Formula  Symmetry  Functional  Formation energy [eV per atom]
YRe2SiC  Cmcm, orthorhombic  PBE  -0.49